Calculated properties

According to PBEsol, Cd substituting for In (site 3 of 3) in In3AlP2Sb2 (Pm) (1 in 12) has a density of states within about 0.4 eV of the Fermi level of 0.110 states/eV per atom.
At the PBEsol level, a neutral Al vacancy (site 1 of 2) in BaPtAl2 (R3m) (32-atom cell) shows a density of states within about 0.4 eV of the Fermi level of 0.662 states/eV per atom.
At the r²SCAN level, the neutral Si$_{Co}$ defect (6-fold site) in Zr$_{4}$Co$_{7}$Ge$_{3}$Si$_{3}$ (R3m, #160) (34-atom supercell) shows a density of states within about 0.4 eV of the Fermi level of 0.606 states/eV per atom.
At the HSE06+D3(BJ) level, WVS4 (P-3m1) shows a density of states within about 0.4 eV of the Fermi level of 0.074 states/eV per atom, a spin polarisation near the Fermi level of -56.53 % and a largest spin moment on one atom of 1.017 μB.
At the r²SCAN level, the neutral V$_{Pt}$ defect in MoRh$_{4}$Pt$_{4}$ (I4/mmm, #139) (27-atom supercell) shows a density of states within about 0.4 eV of the Fermi level of 0.899 states/eV per atom.
At the PBEsol level, the Al$_{Si}$ defect in Li$_{4}$Pt$_{3}$Si (R32, #155) (1 of 4 replaced) shows a density of states within about 0.4 eV of the Fermi level of 0.259 states/eV per atom.
At the HISS level, RuNi$_{4}$Si$_{10}$ (R$\bar{3}$m, #166) shows a density of states within about 0.4 eV of the Fermi level of 0.165 states/eV per atom.
According to r2SCAN+SOC, the Re$_{W}$ defect (site 1 of 2) in TaW$_{4}$Si$_{10}$ (I4/mmm, #139) (25% Re doping) has a density of states within about 0.4 eV of the Fermi level of 0.207 states/eV per atom.
At the r²SCAN level, O substituting for N (next to 3 Mo and 3 W) in TaW2MoN4 (P-6m2) (1 in 16) shows a density of states within about 0.4 eV of the Fermi level of 0.328 states/eV per atom.
According to PBEsol, the neutral C$_{N}$ defect (site 3 of 3) in Zr$_{4}$CN$_{3}$ (P$\bar{1}$, #2) (32-atom supercell) has a density of states within about 0.4 eV of the Fermi level of 0.274 states/eV per atom.
According to PBEsol, Mg$_{2}$BeRh$_{5}$B$_{2}$ (P4/mbm, #127) has a density of states within about 0.4 eV of the Fermi level of 0.354 states/eV per atom.
At the HISS level, a neutral Pt interstitial in Y6PtIn2 (P-62m) (27-atom cell) shows a density of states within about 0.4 eV of the Fermi level of 0.746 states/eV per atom.
At the SCAN level, Co2Pt (P-3m1) shows a density of states within about 0.4 eV of the Fermi level of 0.826 states/eV per atom, a spin polarisation near the Fermi level of -64.80 % and a largest spin moment on one atom of 1.974 μB.
According to r²SCAN, Ba$_{2}$AuSb (P4/mmm, #123) has a density of states within about 0.4 eV of the Fermi level of 0.321 states/eV per atom.
At the vdW-DF3-opt1 level, Pt$_{2}$Ag$_{7}$ (P$\bar{6}$2m, #189) shows a density of states within about 0.4 eV of the Fermi level of 0.379 states/eV per atom.
At the PBEsol level, the neutral Zn$_{i}$ defect in Ca$_{3}$Au$_{4}$Zn$_{2}$In$_{2}$ (P$\bar{3}$m1, #164) (33-atom supercell) shows a density of states within about 0.4 eV of the Fermi level of 0.444 states/eV per atom.